SevenNet-0 (machine-learned potential) run on PtCu3Al6 in P3m1 finished: bulk modulus = 117 GPa
rev-vdW-DF2 run on PbAsSe in Pnna finished: volume = 29.5 Å³ per atom
DD-r2SCANH run on SnC2N2Se2 in P-1, constrained to the SnC2N2S2 lattice finished: calculated band gap = 3.11 eV
r2SCAN run on AgCo2Si4 in R-3m finished: density = 5.679 g/cm³, mean distance to the nearest neighbour = 2.317 Å, lattice constant a = 3.710 Å, lattice constant c = 24.87 Å, mean distance from the Si site to its first shell of neighbours = 2.533 Å